| Crystal | Space group | System | Functional | Remark | Binding energy (positive for attraction) [eV] |
|---|---|---|---|---|---|
| Cu | Fm-3m, cubic | substitutional Ni-Cl pair (both on Cu sites), cell with 108 lattice sites, actual separation 4.41 Å, nominal site separation 4.37 Å, 2 mutual host neighbours | PBEsol on rescaled r2SCAN geometries | the same calculation in r2SCAN missed its lab check on indium's pairs in Cu and Ag | 0.014 |
| Mo | Im-3m, cubic | substitutional-interstitial Mn-N pair (Mn on the Mo site), cell with 108 lattice sites, defect–defect distance 2.16 Å, 4 bridging host atoms, N 5-fold coordinated to Mo | r²SCAN | not checked against measurements; the functionals find different magnetic states; this functional magnetizes the host in some of these cells, perhaps spuriously; the interaction reaches far, so further shells and periodic images may matter | 0.194 |
| Ru | P6_3/mmc, hexagonal | Ti-F complex (substitutional Ti and off-center substitutional F on two Ru sites), cell with 96 lattice sites, actual separation 3.44 Å, nominal site separation 3.79 Å, 2 bridging host atoms, F 3-fold coordinated to Ru | PBEsol on rescaled r2SCAN geometries | the same calculation in r2SCAN missed its lab check on indium's pairs in Cu and Ag; may include binding to the vacancy beside F; the interaction reaches far, so further shells and periodic images may matter | -0.052 |